| crystal | system | functional | remark | result |
|---|---|---|---|---|
| CHF3 adsorbed on OH-terminated 4H-SiC(0001), with one OH on each top Si atom | molecularly adsorbed at 1.02 per nm² | r2SCAN+rVV10 | an idealized termination | deformation energy of the surface 0.04 eV; deformation energy of the adsorbate 0.00 eV; interaction energy of the deformed adsorbate and surface -0.30 eV; nonlocal dispersion term of the adsorption energy -0.14 eV; zero-point energy change on adsorption 0.02 eV; highest harmonic wavenumber of the adsorbate 3110 cm-1 |
| Hf(OMe)4 adsorbed on α-cristobalite SiO2(101) with 2.4 OSiMe3 and 2.4 OH per nm² | coverage 0.61 per nm², intact | r2SCAN+rVV10 | one of several forms of this termination | deformation energy of the surface 0.22 eV; deformation energy of the adsorbate 0.12 eV; interaction energy of the deformed adsorbate and surface -1.29 eV; nonlocal dispersion term of the adsorption energy -0.62 eV |
| HfCl4 adsorbed on GaAs(110), with one OH on each top Ga and one H on each top As | coverage 0.74 per nm², intact | r2SCAN+rVV10 | the surface is metastable, as it has a lower form; at best metastable, as a reacted form is lower in r2SCAN+rVV10 | deformation energy of the surface 0.66 eV; deformation energy of the adsorbate 1.65 eV; interaction energy of the deformed adsorbate and surface -4.04 eV; nonlocal dispersion term of the adsorption energy -0.43 eV; zero-point energy change on adsorption 0.02 eV; highest harmonic wavenumber of the adsorbate 360 cm-1 |
| NO on an unpassivated Ge(100) wafer surface, p(2×2) with buckled dimers | molecularly adsorbed at 0.78 per nm² | r2SCAN+rVV10 | - | deformation energy of the surface 0.11 eV; deformation energy of the adsorbate 0.04 eV; interaction energy of the deformed adsorbate and surface -0.99 eV; nonlocal dispersion term of the adsorption energy -0.11 eV; zero-point energy change on adsorption 0.04 eV; highest harmonic wavenumber of the adsorbate 1637 cm-1 |
| NH3 on fluorinated monoclinic ZrO2(-111) with 18.0 F/nm² | molecularly adsorbed at 0.75 per nm² | r2SCAN+rVV10 | the surface is metastable, as it has a lower form; a bond of the surface opens | deformation energy of the surface 0.54 eV; deformation energy of the adsorbate 0.01 eV; interaction energy of the deformed adsorbate and surface -1.90 eV; nonlocal dispersion term of the adsorption energy -0.17 eV; zero-point energy change on adsorption 0.14 eV; highest harmonic wavenumber of the adsorbate 3540 cm-1 |
| MgCp2 adsorbed on bare rutile TiO2(110) | coverage 0.87 per nm², intact | r2SCAN+rVV10 | partly dissociated, with a bond stretched by over 18% | deformation energy of the surface 1.66 eV; deformation energy of the adsorbate 2.87 eV; interaction energy of the deformed adsorbate and surface -6.30 eV; nonlocal dispersion term of the adsorption energy -0.83 eV |
| SiH3(NEt2) adsorbed on Si(100)-(2×1), with one H on each dimer atom | molecularly adsorbed at 0.85 per nm² | r2SCAN+rVV10 | - | deformation energy of the surface 0.00 eV; deformation energy of the adsorbate 0.05 eV; interaction energy of the deformed adsorbate and surface -0.49 eV; nonlocal dispersion term of the adsorption energy -0.35 eV |
| CH3/Mo(110), clean surface | molecularly adsorbed at 0.89 per nm² | r2SCAN+rVV10 | - | deformation energy of the surface 0.07 eV; deformation energy of the adsorbate 0.60 eV; interaction energy of the deformed adsorbate and surface -3.32 eV; nonlocal dispersion term of the adsorption energy -0.20 eV; zero-point energy change on adsorption 0.10 eV; highest harmonic wavenumber of the adsorbate 2892 cm-1 |
| CF4 on monoclinic HfO2(001) after fluorination to 7.6 bridging F per square nanometre | molecularly adsorbed at 0.95 per nm² | r2SCAN+rVV10 | one of several forms of this termination; the surface is metastable, as it has a lower form | deformation energy of the surface 0.03 eV; deformation energy of the adsorbate 0.03 eV; interaction energy of the deformed adsorbate and surface -0.48 eV; nonlocal dispersion term of the adsorption energy -0.23 eV; zero-point energy change on adsorption 0.02 eV; highest harmonic wavenumber of the adsorbate 1281 cm-1 |
| (benzene)(1,3-cyclohexadiene)ruthenium adsorbed on amorphous Al2O3 with 7.2 OH per nm² | molecularly adsorbed at 0.90 per nm² | r2SCAN+rVV10 | one small patch, and a learned potential made the glass; the surface is metastable, as it has a lower form | deformation energy of the surface 0.06 eV; deformation energy of the adsorbate 0.02 eV; interaction energy of the deformed adsorbate and surface -1.05 eV; nonlocal dispersion term of the adsorption energy -0.62 eV |
| NMe3 adsorbed on bare Co(0001) | coverage 1.19 per nm², intact | r2SCAN+rVV10 | - | deformation energy of the surface 0.18 eV; deformation energy of the adsorbate 0.05 eV; interaction energy of the deformed adsorbate and surface -1.43 eV; nonlocal dispersion term of the adsorption energy -0.44 eV |
| HF on an AlN(0001) slab with NH2 on three out of four top Al atoms and NH3 on the others | molecularly adsorbed at 1.00 per nm² | r2SCAN+rVV10 | the slab has an unscreened polarization field; at best metastable, as a reacted form is lower in r2SCAN+rVV10 | deformation energy of the surface 0.34 eV; deformation energy of the adsorbate 0.27 eV; interaction energy of the deformed adsorbate and surface -1.09 eV; nonlocal dispersion term of the adsorption energy -0.07 eV; zero-point energy change on adsorption 0.06 eV; highest harmonic wavenumber of the adsorbate 2127 cm-1 |
| AlEt3 adsorbed on hydroxylated hexagonal La2O3(0001), with 10.0 OH per nm² | molecularly adsorbed at 0.83 per nm² | r2SCAN+rVV10 | one of several forms of this termination; the surface is metastable, as it has a lower form | deformation energy of the surface 0.50 eV; deformation energy of the adsorbate 0.68 eV; interaction energy of the deformed adsorbate and surface -3.64 eV; nonlocal dispersion term of the adsorption energy -0.50 eV |
| hexafluoroacetylacetone (enol) adsorbed on W(110), with half a layer of O in threefold hollows (2×1) | coverage 0.88 per nm², intact | r2SCAN+rVV10 | - | deformation energy of the surface 0.53 eV; deformation energy of the adsorbate 4.27 eV; interaction energy of the deformed adsorbate and surface -6.49 eV; nonlocal dispersion term of the adsorption energy -0.90 eV |
| HF on Ru(0001) precovered with 0.25 ML O in hcp sites, (2×2) cell | molecularly adsorbed at 0.99 per nm² | r2SCAN+rVV10 | - | deformation energy of the surface 0.07 eV; deformation energy of the adsorbate 0.03 eV; interaction energy of the deformed adsorbate and surface -0.65 eV; nonlocal dispersion term of the adsorption energy -0.12 eV; zero-point energy change on adsorption 0.07 eV; highest harmonic wavenumber of the adsorbate 3455 cm-1 |
| iPrOH adsorbed on bare RuO2(110) | molecularly adsorbed at 0.85 per nm² | r2SCAN+rVV10 | the slab's magnetism is unchecked; the slab's magnetism is probably much exaggerated | deformation energy of the surface 0.12 eV; deformation energy of the adsorbate 0.17 eV; interaction energy of the deformed adsorbate and surface -2.19 eV; nonlocal dispersion term of the adsorption energy -0.42 eV |
| Hf(NEtMe)4 adsorbed on TiN(111), with a full layer of NH in the places of the next N | coverage 0.68 per nm², intact | r2SCAN+rVV10 | an idealized termination | deformation energy of the surface 0.03 eV; deformation energy of the adsorbate 0.09 eV; interaction energy of the deformed adsorbate and surface -1.07 eV; nonlocal dispersion term of the adsorption energy -0.80 eV |
| adsorbed MoO2Cl2 on a hydroxylated wurtzite ZnO(10-10) slab with 3.0 terminal OH, 3.0 bridging OH and 3.0 H2O per square nanometre | molecularly adsorbed at 0.75 per nm² | r2SCAN+rVV10 | at best metastable, as a reacted form is lower in r2SCAN+rVV10; a bond of the surface opens | deformation energy of the surface 1.66 eV; deformation energy of the adsorbate 1.51 eV; interaction energy of the deformed adsorbate and surface -4.53 eV; nonlocal dispersion term of the adsorption energy -0.41 eV; zero-point energy change on adsorption 0.02 eV; highest harmonic wavenumber of the adsorbate 1010 cm-1 |
| O2/Pd(111), clean surface | molecularly adsorbed at 0.95 per nm² | r2SCAN+rVV10 | - | deformation energy of the surface 0.14 eV; deformation energy of the adsorbate 0.65 eV; interaction energy of the deformed adsorbate and surface -1.82 eV; nonlocal dispersion term of the adsorption energy -0.20 eV; zero-point energy change on adsorption 0.05 eV; highest harmonic wavenumber of the adsorbate 887 cm-1 |
| PH3 adsorbed on bare Rh(111) | coverage 1.01 per nm², intact | r2SCAN+rVV10 | at best metastable, as a reacted form is lower in r2SCAN+rVV10 | deformation energy of the surface 0.10 eV; deformation energy of the adsorbate 0.06 eV; interaction energy of the deformed adsorbate and surface -2.12 eV; nonlocal dispersion term of the adsorption energy -0.24 eV; zero-point energy change on adsorption 0.09 eV; highest harmonic wavenumber of the adsorbate 2404 cm-1 |
| thiophene adsorbed on bare β-Mo2N(001) | molecularly adsorbed at 0.69 per nm² | r2SCAN+rVV10 | the surface is metastable, as it has a lower form | deformation energy of the surface 0.71 eV; deformation energy of the adsorbate 2.36 eV; interaction energy of the deformed adsorbate and surface -5.99 eV; nonlocal dispersion term of the adsorption energy -0.59 eV |
| Zr(NMe2)4 adsorbed on bare CoSi2(111), ending in a Si-Co-Si trilayer | molecularly adsorbed at 0.91 per nm² | r2SCAN+rVV10 | - | deformation energy of the surface 0.27 eV; deformation energy of the adsorbate 2.92 eV; interaction energy of the deformed adsorbate and surface -7.35 eV; nonlocal dispersion term of the adsorption energy -1.24 eV |
| HF adsorbed on bare Cu(100) | coverage 0.99 per nm², intact | r2SCAN+rVV10 | - | deformation energy of the surface 0.01 eV; deformation energy of the adsorbate 0.01 eV; interaction energy of the deformed adsorbate and surface -0.27 eV; nonlocal dispersion term of the adsorption energy -0.08 eV; zero-point energy change on adsorption 0.02 eV; highest harmonic wavenumber of the adsorbate 3701 cm-1 |
| HCl/β-Si3N4(0001) with 6.0 Cl nm⁻² and 6.0 NH nm⁻² | molecularly adsorbed at 0.67 per nm² | r2SCAN+rVV10 | - | deformation energy of the surface 0.00 eV; deformation energy of the adsorbate 0.00 eV; interaction energy of the deformed adsorbate and surface -0.16 eV; nonlocal dispersion term of the adsorption energy -0.08 eV; zero-point energy change on adsorption 0.03 eV; highest harmonic wavenumber of the adsorbate 2878 cm-1 |